{"compound": "ordinary Si-O bond in the near-interface region of a-SiO₂ on a-InGaZnO₄, model 2", "system": "0.8 Å into the amorphous SiO2 from interface 2, total charge 0, reaction: Si-O + H2O → Si-OH + H-O", "method": "r2SCAN+rVV10 + transition-state theory with a kT/h prefactor", "remark": "one path at one site in one model; an end point may not be fully relaxed; more than one step, with one saddle converged; not checked against measurements", "log₁₀ of the forward reaction rate (s⁻¹) including zero-point energy at 125 °C": -0.8, "log₁₀ of the forward reaction rate (s⁻¹) including zero-point energy at 400 °C": 5.0}
{"compound": "InP(110)-supported Ag_5 cluster (bare support)", "system": "lowest-energy structure found, unreacted with the surface", "method": "r2SCAN+rVV10", "remark": "this method missed its lab check; may include a change of the surface itself; rests on an intact structure that is metastable against reacting with the surface; the flat form isn't level", "energy per atom to break the cluster up completely into isolated adatoms on the surface [eV]": 0.48, "energy per atom relative to the bulk metal [eV]": 0.73, "binding energy per atom relative to free atoms (positive = bound) [eV]": 2.44, "fragmentation energy into adsorbed clusters of 3 and 2 atoms [eV]": 0.15}
{"compound": "electron-attachment-induced fragmentation of vapor-phase SnH₃Cl into SnH₂Cl⁻ and neutral H", "method": "ωB97M-V//ωB97X-D3(BJ)", "remark": "not checked against measurements", "thermodynamic energy threshold E_thr at 0 K [eV]": 0.60}
{"compound": "tetragonal (P42/nmc) Hf₀.₅Zr₀.₅O₂:Sc with Sc at a cation-site fraction of 12.5% and compensating V_O at an O-site fraction of 3.12%", "system": "cell and ions relaxed to zero stress, single Hf₁₄Zr₁₄Sc₄O₆₂ SQS cell", "method": "DFT-LDA", "remark": "not checked against measurements", "mean optical dielectric constant": 5.34}
{"compound": "adsorption structure of SF₄ on unterminated cubic TaN(100), distorted", "system": "coverage 0.65 per nm², reacted: split into S (on Ta) and 4 × F (on Ta), 4 S-F bonds opened", "method": "r2SCAN+rVV10", "remark": "the thin slab distorts; the surface is metastable, as it has a lower form", "non-local van der Waals contribution to the adsorption energy [eV]": -0.29}
{"compound": "ZrO₂ (amorphous)", "system": "reaction Zr-O + NH3 → Zr-NH2 + H-O of one molecule with one Zr-O bond, one typical bond, r = 2.05 Å, θ(Zr–O–Zr) = 98°/140° to it, nearest neighbors of attacked Zr: 7 O, of leaving O: 3 Zr", "method": "r2SCAN+rVV10", "remark": "barely checked against measurements; a learned potential made the glass; other bonds change too; probably about 0.2 eV too low, to judge by coupled cluster on molecules; the search is unsure in glasses with a metal; includes the molecule's move from another atom, where it may react more easily; the attacked bond doesn't fully break", "activation energy relative to the molecule's lowest-energy state next to the bond [eV]": 1.17}
{"compound": "gas-phase dissociative electron attachment e⁻ + BCl(OEt) → B(OEt)⁻ (as loosely held pieces) + Cl", "method": "r2SCAN-D4//ωB97X-D3(BJ)", "remark": "not checked against measurements", "thermodynamic energy threshold E_thr at 0 K [eV]": 2.49}
{"compound": "the reaction RhCl(PF3)2* → RhCl(PF3)* + PF3* on Rh(111) precovered with 5.1 C2H5 per nm²", "system": "1.57 nm² cell", "method": "optB88-vdW//rev-vdW-DF2", "remark": "the same calculation in rev-vdW-DF2 missed its lab check on clean surfaces' barriers", "reaction barrier measured from the adsorbed reactant [eV]": 0.24, "energy of the activated complex relative to the reactant in the gas phase [eV]": -1.70, "ΔETS relative to the clean surface (gas-phase reference for both) [eV]": 1.57}
{"compound": "ligand-exchange pathway from RuCl₂(CO)₃ + Si₂H₆ to RuHCl(CO)₃ + SiH₃SiH₂Cl in the gas phase", "method": "r2SCAN-D4//ωB97X-D3(BJ)", "remark": "not checked against measurements", "ΔH‡(298 K) relative to separated reactants on the singlet surface [kJ/mol]": -36.8}
{"compound": "CaF2", "space_group": "Fm-3m", "system": "Si on F's site", "method": "HSE06 hybrid DFT", "highest stable charge q [e]": 5, "lower end of the stable charge-state range [e]": -3}
{"compound": "monoclinic hafnium oxide", "space_group": "P2₁/c", "system": "Os_Hf center, spin state with total moment 1 μB for defect charge +3 and 2 μB for defect charge +2", "method": "DD-r2SCAN", "mass-weighted displacement ΔQ between charge states +3 and +2 [amu^½ Å]": 2.20, "ΔR_max between charge states +3 and +2 [Å]": 0.11}
{"compound": "gaseous BOF2⁺", "system": "triplet, cation of: difluorooxoboron", "method": "ωB97X-D3(BJ)", "interatomic distance d(B-O) [Å]": 1.649, "B–F interatomic distance (central atom to ligand) [Å]": 1.267, "∠F–B–F [degrees]": 141, "θ(F–B–O) [degrees]": 110}
{"compound": "180-degree domain wall lying in (010) in ferroelectric Pca21 Zr₀.₇₅₀Ce₀.₂₅₀O₂", "system": "tetragonal distortion pattern reversed across the wall, polar layers aligned, Pbca-like at the wall, single random configuration of 168 sites", "method": "PBEsol on r2SCAN+rVV10 geometries", "remark": "not checked against measurements", "wall energy [mJ/m²]": 12, "mean barrier for the wall to move one step, held flat (with oxygen crossing the cation plane) [mJ/m²]": 311}
{"compound": "single Ru adatom on a clean TiN(111) slab terminated by Ti", "method": "rev-vdW-DF2", "shortest distance to an Ti atom at the transition state of the lowest-barrier hop [Å]": 2.31, "vertical distance above the clean surface's outermost atom at the saddle of the minimum-barrier hop [Å]": 1.77, "q_Bader(TS), lowest-barrier hop [e]": -1.10, "magnitude of the adatom's Hirshfeld spin moment at the transition state of the lowest-barrier hop [Bohr magnetons]": 0.06}
{"compound": "P substituting for Co at the Σ5 (310)[001] symmetric tilt grain boundary in fluorite CoSi₂", "system": "most stable site, solute coverage of 1 atom per 0.89 nm²", "method": "r2SCAN meta-GGA", "shortest P-Co distance from the solute [Å]": 2.25, "shortest P-Si distance from the solute [Å]": 2.38, "Bader partial charge of the P impurity atom [e]": -0.74, "Voronoi volume of the P solute [Å^3]": 13.6}
{"compound": "NO adsorbed on Ni/Si-terminated NiSi(111)", "method": "detailed balance with unit sticking on RPBE//rev-vdW-DF2", "remark": "the same calculation in rev-vdW-DF2 missed its lab check on binding energies", "log10 of the desorption rate constant in s⁻¹ at 200 °C": -2.5, "log10 of the desorption rate constant in s⁻¹ at 300 °C": 1.0, "log10 of the desorption rate constant in s⁻¹ at 400 °C": 3.4}
{"compound": "amorphous InGaZnO4 (cooled at 270 K/ps)", "system": "O atom (bonded to 2 In and 1 Ga; 2.49 Å from the defect) at an O vacancy (charge +2; the missing O was bonded to 2 In and 2 Zn; nearest metals In at 2.2 Å, In at 2.4 Å, Zn at 2.7 Å, Zn at 2.9 Å and Zn at 3.1 Å)", "method": "LAK on r2SCAN geometries", "remark": "such values missed their lab check; a learned potential made the glass", "¹⁷O quadrupole coupling constant (C_Q) [MHz]": 4.07}
{"compound": "monoclinic InAl₇N₈", "space_group": "Cm", "system": "As_N center, chemically ordered alloy, 2a site, 4 Al neighbors, mean bond length 1.94 Å", "method": "r2SCAN meta-GGA", "remark": "this charge state isn't settled", "dNN(As–Al) at q = +2 [Å]": 2.34, "displacement of As from the lattice site in charge state +2 [Å]": 0.13}
{"compound": "wz-AlN:Mg,Ti with 16.7% Mg and 16.7% Ti as percentages of all cation sites", "system": "(0001) film, equibiaxial strain +3%, one SQS realization, cell contents Al₃₂Mg₈Ti₈N₄₈", "method": "r2SCAN+rVV10", "remark": "not checked against measurements", "a lattice parameter [Å]": 3.281, "lattice parameter c [Å]": 4.835}
{"compound": "a free-standing (111) film of 2 cation layers cut from polar orthorhombic (Pca21) Hf0.5Zr0.5O2", "system": "polar axis c, Hf and Zr in alternate planes, bare", "method": "r2SCAN on r2SCAN+rVV10 geometries", "remark": "not checked against measurements; includes the effect of the field from its faces' net charge", "slab energy in excess of the bulk crystal divided by the total area of both surfaces [J/m²]": 1.300, "ΔE vs. bulk monoclinic (P21/c) [meV per cation]": 975.3}
{"compound": "sinoite (disilicon dinitride oxide)", "system": "O_N center, charge -2, spin 1/2, about C1 symmetry, nucleus: O with 2 Si at 1.61 to 1.71 Å, 3.65 Å from the atom with the most spin", "method": "HSE06 hybrid DFT", "remark": "this charge is never the stable one", "Np↑ − Np↓ in the atom's PAW sphere [electrons]": 0.010}
{"compound": "H interstitial in amorphous In-Ga-Zn-O (In:Ga:Zn = 1:3:6)", "system": "mean value over samples", "method": "HISS", "remark": "a learned potential made the glass; the activation energy is too high, to judge by measurements", "minimax barrier for long-range diffusion starting at the lowest-energy site, charge state +1 [eV]": 1.39}
{"compound": "rutile polymorph of TiO₂", "system": "(110) film at -1% biaxial strain, space group Cmmm, the ideal rutile cell's axes a ≤ b", "method": "DFT-LDA", "remark": "not checked against measurements; its symmetry isn't settled", "unit cell parameter a [Å]": 4.537, "lattice parameter b [Å]": 4.537, "c [Å]": 2.890, "formula unit volume Vfu [Å^3]": 29.75, "greatest deviation of any interaxial angle from 90° [degrees]": 0.8}
{"compound": "pair of neutral Te and Au atoms in vacuum", "system": "most stable electronic state found, E = 0 for the dissociated atoms", "method": "scalar-relativistic LDA", "remark": "not checked against measurements", "potential energy of interaction with the atoms 0.9 Å apart [eV]": 528.8, "potential energy of interaction with the atoms 1 Å apart [eV]": 334.6, "potential energy of interaction with the atoms 1.1 Å apart [eV]": 212.8, "potential energy of interaction with the atoms 1.2 Å apart [eV]": 135.8, "potential energy of interaction with the atoms 1.3 Å apart [eV]": 86.05, "potential energy of interaction with the atoms 1.4 Å apart [eV]": 53.91}
{"compound": "electron-impact ion-pair formation from gas-phase SiH₂(PH₃) producing SiH₂⁻ and PH₃⁺", "method": "B2GP-PLYP-D3(BJ)//ωB97X-D3(BJ)", "remark": "not checked against measurements", "thermodynamic energy threshold E_thr at 0 K [eV]": 9.68}
{"compound": "pristine Cu(111)", "system": "reaction Hf(NMe2)4 → C8H23HfN4* + H* (by C-H scission; Hf(NMe2)4 = tetrakis(dimethylamido)hafnium) at a full inhibitor layer of methanesulfonic acid (bound by MeSO3H → CH3SO3* + ½ H2; 5.4 per nm²), 1.48 nm² of surface per supercell", "method": "r2SCAN+rVV10", "remark": "not checked against measurements; includes a rearrangement of the surface; the inhibitors move aside, over an unknown barrier; the reference layer relaxed to a lower form", "ΔEr for forming the adsorbed products from the non-interacting reactants [eV]": -1.33}
{"compound": "SiOCH model surface of methylated a-SiO₂ (2.8 Si-CH₃/nm², 1.4 OH/nm²)", "system": "(2,4-dimethylpentadienyl)(ethylcyclopentadienyl)ruthenium adsorbed on a full inhibitor layer of bis(dimethylamino)dimethylsilane (bound by SiMe2(NMe2)2 + H* → SiC4H12N* + C2H7N; 0.7 per nm²), 1.45 nm² of surface per supercell", "method": "r2SCAN+rVV10", "remark": "one patch of a glass that a learned potential made; the slab may have a lower form", "nearest-neighbour distance from the molecule's Ru to surface H [Å]": 3.16, "vertical distance of the precursor's Ru above the undisturbed layer's highest heavy atom [Å]": 0.2, "net Bader charge of the adsorbed molecule [e]": 0.02}
{"compound": "[CH3][N]1[SiH]2[N]([CH3])[C]12[CH3] adsorbed on Co(0001)", "method": "rev-vdW-DF2", "remark": "this method missed its lab check; some starts fell apart, so it may be short-lived", "E_ads (negative if bound) [eV]": -3.42, "formation energy referenced to gas-phase CH₄, NH₃, SiH₄ and H₂ [eV]": 1.95}
{"compound": "the aqueous cleavage of the Zr-O bond of Zr(OH)2F-OZr(OH)3 (a cluster model of ZrO2) by HF2⁻", "system": "3 further explicit waters, etchant at 1 mol/L, a path on which the metal first binds the new group", "method": "LC-ωPBE-D3(BJ)/SMD//B3LYP-D4", "remark": "this method missed its lab check; includes the metal's uptake of water; the metal may hold too few waters; forms with a further bridge, which can be much lower, were left out", "free energy of the pre-reaction complex with respect to the isolated reactants at 25 °C [kJ/mol]": -59.8, "first transition-state free energy referenced to the reactants at infinite separation (zirconium–fluorine bond formation, 25 °C) [kJ/mol]": -44.9, "ΔG of the first intermediate (bond unbroken, new non-aqua ligand on the metal) vs. separated reactants at 25 °C [kJ/mol]": -119.2, "Gibbs free energy of TS2 (Zr–F bond formation) relative to the separated reactants at 25 °C [kJ/mol]": -80.5, "second-intermediate free energy referenced to the free reactants (bond not yet broken, entering group other than water bonded to the metal, 25 °C) [kJ/mol]": -156.1, "Gibbs free energy of TS3 (Zr-O bond cleavage) relative to the separated reactants at 25 °C [kJ/mol]": -96.4}
{"compound": "the reactant complex of the gas-phase oxidative addition Rh(MeCp) + HI → RhH(MeCp)I", "system": "triplet", "method": "PBE0-D3(BJ)//ωB97X-D3(BJ)", "remark": "not checked against measurements", "relative enthalpy ΔH at 298 K (isolated reactants taken as zero) [kJ/mol]": -85.0}
{"compound": "bulk crystalline In₂O₃", "space_group": "Ia-3", "system": "etch reaction 1/2 In2O3(s) + 3 Hacac(g) → In(acac)3(g) + 1.5 H2O(g)", "method": "RPBE//r2SCAN+rVV10", "remark": "only r2SCAN+rVV10 has a lab check's verdict", "overall reaction energy per removed atom [eV]": -0.19}
{"compound": "electron-attachment-induced cleavage of vapor-phase GaHCl into neutral GaH and the atomic chlorine anion", "method": "PBE0-D3(BJ)//ωB97X-D3(BJ)", "remark": "not checked against measurements", "thermodynamic energy threshold E_thr at 0 K [eV]": -0.51}